Simulation summary

At the TPSS level, hexagonal La2O3 (remark: doubtful) shows a hole effective mass (harmonic mean over directions) of 2.010 m_0. At the PET-OMat-S (machine-learned potential) level, SnGaZr6 in No. 187 (-2% biaxial strain in the (0001) plane) shows an elastic strain energy of 10.92 meV atom⁻¹ and a ⟨σ_∥⟩ (tension positive) of -4.136 GPa.